half-Heusler TiPtSn(110) surface (F-43m), outermost layer TiPtSn, subsurface TiPtSn
functional: r2SCAN
work function: 4.39 eV

tetragonal YPd5Al2(101) surface (I4/mmm), outermost layer half a layer of Pd, subsurface Pd and Al
functional: r2SCAN
work function: 4.42 eV

rhombohedral Pd3Se2(11-20) surface (R32), outermost layer Pd, subsurface 2 Pd
functional: r2SCAN
work function: 4.62 eV

hexagonal DyMn6Sn6(10-10) surface (P6/mmm), outermost layer 2 Sn, subsurface 4 Mn
functional: r2SCAN
work function: 4.43 eV